Simulation summary

amorphous SiO2 with a surface OH density of 4.1 nm⁻², C atom (in C5H13O2Si; bonded to 2 H and 2 C) of the adsorbed product of the step O-H* + Si(nPr)(OMe)3 → O-Si(nPr)(OMe)2* + MeOH, at a coverage of 0.69/nm²
functional: PBEsol ΔSCF on r²SCAN+rVV10 geometries
remark: not checked against measurements; one small patch, and a learned potential made the glass; the surface is metastable, as it has a lower form; the product may have lower forms
core-level C 1s binding-energy shift (relative to C bonded to 2 H and 2 C in gaseous Si(nPr)(OMe)3): 0.23 eV

amorphous In-Ga-Zn-O (In:Ga:Zn = 1:2:1), Ga atom (bonded to 4 O; 2.83 Å from the defect) at an O vacancy holding one H (charge +1; as H on metal; the missing O was bonded to 1 In, 1 Ga and 1 Zn; nearest metals Ga at 1.8 Å, In at 2.1 Å, Zn at 2.5 Å, Ga at 2.8 Å and Zn at 3.4 Å)
functional: HSE06 on r²SCAN geometries
remark: such values missed their lab check; a learned potential made the glass
⁷¹Ga quadrupolar coupling constant C_Q: 21.5 MHz

gas-phase ion-pair formation e⁻ + SiF4(PMe3) → SiF3(PMe3)⁺ + F⁻ + e⁻
functional: B2GP-PLYP-D3(BJ)//ωB97X-D3(BJ)
remark: not checked against measurements
Eth (thermochemical, 0 K): 7.93 eV

alpha-Al2O3 (space group R-3c, No. 167), hydrogen–nitrogen complex (H_i–N_O), charge +1, spin 1/2, about C1 symmetry, nucleus: Al with 5 O at 1.82 to 2.01 Å and 1 N at 2.18 Å, 2.18 Å from the atom with the most spin
functional: HSE
remark: the isotropic part lacks core polarization
²⁷Al Fermi contact coupling A_iso: -16.8 MHz
axial part b of the aluminum-27 hyperfine interaction (A∥ = A_iso + 2b): 2.07 MHz